DFT results

formula	space group	case	method	remark	result
(101)-oriented α-cristobalite SiO$_{2}$ with a single-silanol surface concentration of 4.9 × 10¹⁴ cm⁻²	-	O atom (in C3H7Cl2HfO; bonded to C and Hf) of the adsorbed product of the step O-HfCl3* + iPrOH → O-HfCl2(OiPr)* + HCl (earlier: HfCl4 binds at O-H and loses Cl as HCl), surface coverage 0.61 nm⁻²	r²SCAN on r²SCAN+rVV10 geometries	the product may have lower forms	atoms-in-molecules (AIM) charge on O in the ground state -1.17 e; net Bader charge of the core-ionized oxygen atom, core-hole charge included -0.69 e; increase in the adsorbate's Bader electron population with the core hole (an overestimate of the charge transfer) 0.14
monoclinic HfO$_{2}$	No. 14	Sn at the Hf position (Sn$_{\mathrm{Hf}}$), charge 0, atom: O with 3 Hf at 2.11 to 2.20 Å and 1 Sn at 2.39 Å, 2.4 Å from the defect	DFT (r2SCAN)	-	QTAIM atomic charge of O in the ground state -1.34 e; defect-induced change in the Bader charge on oxygen 0.01 e
alpha-Al$_{2}$O$_{3}$	No. 167	Zr at the Al position (Zr$_{\mathrm{Al}}$), net charge +1 e	DFT (r2SCAN)	-	average net Bader charge of 3 oxygen atoms at a distance of 2.0 Å from the defect centre -1.54 e; average net Bader charge of 3 oxygen atoms at a distance of 2.1 Å from the defect centre -1.59 e; average net Bader charge of 4 aluminum atoms at a distance of 2.9 Å from the defect centre 2.51 e; average net Bader charge of 3 oxygen atoms at a distance of 3.2 Å from the defect centre -1.67 e; average net Bader charge of 2 aluminum atoms at a distance of 3.2 Å from the defect centre 2.51 e
Si(100)-(2×1), with one F on each dimer atom	-	O atom (in OH; bonded to H, and to Si of the surface; accepting an H bond from O) of reacted H2O2 (split into 2 × OH (on Si)), coverage 0.85 per nm²	r²SCAN on r²SCAN+rVV10 geometries	other products may be lower	atoms-in-molecules (AIM) charge on O in the ground state -1.45 e; net Bader charge of the core-ionized oxygen atom, core-hole charge included -0.90 e; increase in the adsorbate's Bader electron population with the core hole (an overestimate of the charge transfer) 0.22